Simulation summary

the second intermediate in the aqueous cleavage of the Ga-P bond of Ga(OH)2(H2O)-PH2 (a cluster model of GaP) by HF, no further explicit waters, etchant at 1 mol/L, a path on which the metal first binds the new group; at this point: with the bond whole and a new group other than water on the metal; B3LYP-D4/C-PCM; Ga–P distance to the leaving group 2.421 Å; new Ga–F bond length 1.831 Å; angle of the new bond relative to the bond to the leaving group 101 degrees
InGaZnO4 in P2/m, No. 10, Zn-on-In antisite defect, ordered-cation cell, In site, coordination number 6 (O), d_avg = 2.19 Å, M = 1 μB (q = 0), M = 0 μB (q = -1), metastable at q = -1; HISS (remark: such values missed their lab check); photon energy of vertical emission on electron capture at charge 0, if radiative 1.64 eV; vertical photoionisation energy for electron release from charge state -1 3.99 eV; classical (Franck-Condon) emission energy for radiative hole capture at charge -1 0.05 eV; vertical hole photoionization energy of the defect in charge state 0 2.41 eV
adsorbate-free α-Al2O3(0001), etch step NF3(g) → F (on 1 Al) + NF2 (on 1 O) (NF3 breaking its N-F bond), periodic surface cell, 1.37 nm² in area; RPBE//r2SCAN+rVV10 (remark: not checked against measurements); ΔE_ads before reaction (negative if bound) -0.05 eV; reaction energy from the separated reactants to the product -1.12 eV
gas-phase reaction TiCp(NEtMe)3 → TiCp(NEtMe)2 + NEtMe; ωB97M-V//PBE0-D3(BJ) (remark: not checked against measurements); BDE at 298 K 259.5 kJ mol⁻¹; reaction free energy at 298 K and 1 bar 193 kJ mol⁻¹; reaction free energy at 500 K and 1 bar 148 kJ mol⁻¹; reaction free energy at 700 K and 1 bar 105 kJ mol⁻¹